Simulation summary

Y6InTe5 (space group C2/m) was studied in r2SCAN+rVV10, where its plasma energy ħω_p equals 3.87 eV, its RMS Fermi velocity equals 6.45 ×10⁵ m/s, its λ × ρ0 equals 21.8 ×10⁻¹⁶ Ω m², its ωp,min equals 3.79 eV, its ωp,max equals 3.96 eV and its ρ0λ along the best axis equals 21.3 ×10⁻¹⁶ Ω m².
SrAuZn3 (space group I4mm) was studied in r2SCAN, where its plasma energy ħω_p equals 5.74 eV, its RMS Fermi velocity equals 7.10 ×10⁵ m/s, its λ × ρ0 equals 11.6 ×10⁻¹⁶ Ω m², its ωp,min equals 4.60 eV, its ωp,max equals 6.24 eV and its ρ0λ along the best axis equals 9.60 ×10⁻¹⁶ Ω m².
Within r2SCAN, the Y-Ru-Pd compound Y₅Ru₄Pd (space group P4/mmm) is found to have a plasma energy ħω_p of 5.11 eV, an RMS Fermi velocity of 6.40 ×10⁵ m/s, a λ × ρ0 of 12.7 ×10⁻¹⁶ Ω m², an ωp,min of 4.86 eV, an ωp,max of 5.23 eV and a ρ0λ along the best axis of 11.8 ×10⁻¹⁶ Ω m².
VWMo14 (space group Cmmm) was studied in r2SCAN, where its plasma energy ħω_p equals 7.81 eV, its RMS Fermi velocity equals 8.40 ×10⁵ m/s, its λ × ρ0 equals 7.14 ×10⁻¹⁶ Ω m², its ωp,min equals 7.61 eV, its ωp,max equals 7.96 eV and its ρ0λ along the best axis equals 6.90 ×10⁻¹⁶ Ω m².
Within r2SCAN+rVV10, lanthanum gold antimonide (LaAuSb) (space group P3m1) is found to have a plasma energy ħω_p of 3.31 eV, an RMS Fermi velocity of 4.32 ×10⁵ m/s, a λ × ρ0 of 20.7 ×10⁻¹⁶ Ω m², an ωp,min of 3.14 eV, an ωp,max of 3.63 eV and a ρ0λ along the best axis of 16.5 ×10⁻¹⁶ Ω m².
palladium phosphide (Pd₇P₃) (space group R3̄) was studied in r2SCAN, where its plasma energy ħω_p equals 2.91 eV, its RMS Fermi velocity equals 3.70 ×10⁵ m/s, its λ × ρ0 equals 23.2 ×10⁻¹⁶ Ω m², its ωp,min equals 2.87 eV, its ωp,max equals 3.00 eV and its ρ0λ along the best axis equals 21.9 ×10⁻¹⁶ Ω m².
Within r2SCAN, Ag3 F1 O1 (space group C2/m) is found to have a plasma energy ħω_p of 0.60 eV, an RMS Fermi velocity of 1.77 ×10⁵ m/s, a λ × ρ0 of 289 ×10⁻¹⁶ Ω m², an ωp,min of 0.47 eV, an ωp,max of 0.72 eV and a ρ0λ along the best axis of 211 ×10⁻¹⁶ Ω m².
Ti2Ir3Zn (space group P4/mmm) was studied in r2SCAN, where its plasma energy ħω_p equals 4.82 eV, its RMS Fermi velocity equals 4.50 ×10⁵ m/s, its λ × ρ0 equals 11.0 ×10⁻¹⁶ Ω m², its ωp,min equals 4.28 eV, its ωp,max equals 5.74 eV and its ρ0λ along the best axis equals 7.47 ×10⁻¹⁶ Ω m².
Within r2SCAN, the Zr-Au-Zn compound ZrAuZn₁₁ (space group C2/m) is found to have a plasma energy ħω_p of 4.95 eV, an RMS Fermi velocity of 8.16 ×10⁵ m/s, a λ × ρ0 of 17.7 ×10⁻¹⁶ Ω m², an ωp,min of 4.12 eV, an ωp,max of 6.11 eV and a ρ0λ along the best axis of 11.8 ×10⁻¹⁶ Ω m².
Within r2SCAN, hafnium niobium silicide (HfNbSi) (space group P4/nmm) is found to have a plasma energy ħω_p of 4.36 eV, an RMS Fermi velocity of 5.63 ×10⁵ m/s, a λ × ρ0 of 16.1 ×10⁻¹⁶ Ω m², an ωp,min of 3.19 eV, an ωp,max of 4.83 eV and a ρ0λ along the best axis of 13.9 ×10⁻¹⁶ Ω m².
Within r2SCAN+rVV10, MnIn2Se2S2 (space group R3m) is found to have a plasma energy ħω_p of 0.47 eV, an RMS Fermi velocity of 2.47 ×10⁵ m/s, a λ × ρ0 of 723 ×10⁻¹⁶ Ω m², an ωp,min of 0.46 eV, an ωp,max of 0.48 eV and a ρ0λ along the best axis of 607 ×10⁻¹⁶ Ω m².
the Sr-Ag-In compound SrAg₂In (space group Pnma) was studied in r2SCAN, where its plasma energy ħω_p equals 2.89 eV, its RMS Fermi velocity equals 4.84 ×10⁵ m/s, its λ × ρ0 equals 31.5 ×10⁻¹⁶ Ω m², its ωp,min equals 2.08 eV, its ωp,max equals 3.54 eV and its ρ0λ along the best axis equals 22.7 ×10⁻¹⁶ Ω m².
Within r2SCAN+rVV10, SrYBi (space group I4/mmm) is found to have a plasma energy ħω_p of 2.46 eV, an RMS Fermi velocity of 3.95 ×10⁵ m/s, a λ × ρ0 of 34.9 ×10⁻¹⁶ Ω m², an ωp,min of 1.02 eV, an ωp,max of 2.93 eV and a ρ0λ along the best axis of 25.2 ×10⁻¹⁶ Ω m².
Within r2SCAN, the La-In compound La₅In₄ (space group C2/m) is found to have a plasma energy ħω_p of 1.79 eV, an RMS Fermi velocity of 2.53 ×10⁵ m/s, a λ × ρ0 of 41.8 ×10⁻¹⁶ Ω m², an ωp,min of 1.60 eV, an ωp,max of 1.98 eV and a ρ0λ along the best axis of 34.3 ×10⁻¹⁶ Ω m².
potassium cerium plutonium selenide (K₃Ce₃PuSe₈) (space group R3̄m) was studied in r2SCAN+rVV10, where its plasma energy ħω_p equals 0.19 eV, its RMS Fermi velocity equals 0.17 ×10⁵ m/s, its λ × ρ0 equals 271 ×10⁻¹⁶ Ω m², its ωp,min equals 0.03 eV, its ωp,max equals 0.23 eV and its ρ0λ along the best axis equals 183 ×10⁻¹⁶ Ω m².
Within r2SCAN, the Pd-Cu-Sn compound Pd₂CuSn (space group Pmma) is found to have a plasma energy ħω_p of 4.87 eV, an RMS Fermi velocity of 4.74 ×10⁵ m/s, a λ × ρ0 of 11.1 ×10⁻¹⁶ Ω m², an ωp,min of 4.51 eV, an ωp,max of 5.05 eV and a ρ0λ along the best axis of 10.8 ×10⁻¹⁶ Ω m².
Within r2SCAN, the Rh-Cu compound RhCu₅ (space group Cmmm) is found to have a plasma energy ħω_p of 4.81 eV, an RMS Fermi velocity of 5.05 ×10⁵ m/s, a λ × ρ0 of 11.6 ×10⁻¹⁶ Ω m², an ωp,min of 4.21 eV, an ωp,max of 5.43 eV and a ρ0λ along the best axis of 9.05 ×10⁻¹⁶ Ω m².
YPd3In2 (space group Pnma) was studied in r2SCAN, where its plasma energy ħω_p equals 3.80 eV, its RMS Fermi velocity equals 5.47 ×10⁵ m/s, its λ × ρ0 equals 20.1 ×10⁻¹⁶ Ω m², its ωp,min equals 2.67 eV, its ωp,max equals 4.90 eV and its ρ0λ along the best axis equals 12.2 ×10⁻¹⁶ Ω m².
rubidium bromide (Rb₆Br₅) (space group C2/m) was studied in r2SCAN+rVV10, where its plasma energy ħω_p equals 0.17 eV, its RMS Fermi velocity equals 1.41 ×10⁵ m/s, its ωp,min equals 0.17 eV, its ωp,max equals 0.18 eV and its transport spin polarization Pt equals -72 %.
Within r2SCAN, the La-Pt-Ga compound La₂Pt₂Ga (space group C2/c) is found to have a plasma energy ħω_p of 2.63 eV, an RMS Fermi velocity of 3.20 ×10⁵ m/s, a λ × ρ0 of 23.9 ×10⁻¹⁶ Ω m², an ωp,min of 2.49 eV, an ωp,max of 2.87 eV and a ρ0λ along the best axis of 21.7 ×10⁻¹⁶ Ω m².
Within r2SCAN, the Mn-Cu-Al compound MnCu₂Al₃ (space group P4/mmm) is found to have a plasma energy ħω_p of 5.53 eV, an RMS Fermi velocity of 7.92 ×10⁵ m/s, a λ × ρ0 of 13.7 ×10⁻¹⁶ Ω m², an ωp,min of 5.25 eV, an ωp,max of 5.66 eV and a ρ0λ along the best axis of 12.8 ×10⁻¹⁶ Ω m².
the Ba-Pd-Al compound Ba₃Pd₃Al (space group Cmcm) was studied in r2SCAN, where its plasma energy ħω_p equals 2.15 eV, its RMS Fermi velocity equals 2.85 ×10⁵ m/s, its λ × ρ0 equals 34.0 ×10⁻¹⁶ Ω m², its ωp,min equals 1.36 eV, its ωp,max equals 2.95 eV and its ρ0λ along the best axis equals 20.5 ×10⁻¹⁶ Ω m².
Po1 Pt2 Se3 (space group C2/m) was studied in r2SCAN+rVV10, where its plasma energy ħω_p equals 0.84 eV, its RMS Fermi velocity equals 2.47 ×10⁵ m/s, its λ × ρ0 equals 186 ×10⁻¹⁶ Ω m², its ωp,min equals 0.68 eV, its ωp,max equals 0.93 eV and its ρ0λ along the best axis equals 145 ×10⁻¹⁶ Ω m².
ordered Zr₀.₂₅Ti₀.₇₅Zn₂ (space group P3m1) was studied in r2SCAN, where its plasma energy ħω_p equals 3.36 eV, its RMS Fermi velocity equals 3.63 ×10⁵ m/s, its λ × ρ0 equals 16.9 ×10⁻¹⁶ Ω m², its ωp,min equals 3.14 eV, its ωp,max equals 3.77 eV and its ρ0λ along the best axis equals 12.8 ×10⁻¹⁶ Ω m².
Within r2SCAN, fcc Y (space group Fm3̄m) is found to have a plasma energy ħω_p of 4.14 eV, an RMS Fermi velocity of 3.63 ×10⁵ m/s and a λ × ρ0 of 10.6 ×10⁻¹⁶ Ω m².
Within r2SCAN+rVV10, lanthanum gold telluride (La₂AuTe₄) (space group P2₁/m) is found to have a plasma energy ħω_p of 3.02 eV, an RMS Fermi velocity of 9.59 ×10⁵ m/s, a λ × ρ0 of 55.8 ×10⁻¹⁶ Ω m², an ωp,min of 0.74 eV, an ωp,max of 5.09 eV and a ρ0λ along the best axis of 21.2 ×10⁻¹⁶ Ω m².
barium zinc germanide (BaZnGe) (space group P6₃/mmc) was studied in r2SCAN, where its plasma energy ħω_p equals 1.85 eV, its RMS Fermi velocity equals 4.67 ×10⁵ m/s, its λ × ρ0 equals 70.7 ×10⁻¹⁶ Ω m², its ωp,min equals 1.07 eV, its ωp,max equals 2.13 eV and its ρ0λ along the best axis equals 55.1 ×10⁻¹⁶ Ω m².
the Sc-Ir-Zn-Ga compound ScIr₄ZnGa₂ (space group P4/mmm) was studied in r2SCAN, where its plasma energy ħω_p equals 4.87 eV, its RMS Fermi velocity equals 9.03 ×10⁵ m/s, its λ × ρ0 equals 19.0 ×10⁻¹⁶ Ω m², its ωp,min equals 4.81 eV, its ωp,max equals 4.98 eV and its ρ0λ along the best axis equals 18.0 ×10⁻¹⁶ Ω m².
TiIr2Zn (space group Fm-3m) was studied in r2SCAN, where its plasma energy ħω_p equals 1.58 eV, its RMS Fermi velocity equals 4.04 ×10⁵ m/s and its λ × ρ0 equals 88.5 ×10⁻¹⁶ Ω m².
the Ca-Sc-Pt-Ga compound CaScPt₂Ga₂ (space group P3̄m1) was studied in r2SCAN, where its plasma energy ħω_p equals 5.02 eV, its RMS Fermi velocity equals 5.80 ×10⁵ m/s, its λ × ρ0 equals 12.2 ×10⁻¹⁶ Ω m², its ωp,min equals 3.69 eV, its ωp,max equals 5.57 eV and its ρ0λ along the best axis equals 10.3 ×10⁻¹⁶ Ω m².
the Rb-Au-In compound RbAu₄In₂ (space group I4/mcm) was studied in r2SCAN, where its plasma energy ħω_p equals 4.79 eV, its RMS Fermi velocity equals 8.40 ×10⁵ m/s, its λ × ρ0 equals 19.4 ×10⁻¹⁶ Ω m², its ωp,min equals 3.84 eV, its ωp,max equals 6.28 eV and its ρ0λ along the best axis equals 11.9 ×10⁻¹⁶ Ω m².
the Mn-Ir-Al compound MnIr₆Al₅ (space group Cmmm) was studied in r2SCAN, where its plasma energy ħω_p equals 4.16 eV, its RMS Fermi velocity equals 8.23 ×10⁵ m/s, its λ × ρ0 equals 25.4 ×10⁻¹⁶ Ω m², its ωp,min equals 3.96 eV, its ωp,max equals 4.48 eV and its ρ0λ along the best axis equals 22.3 ×10⁻¹⁶ Ω m².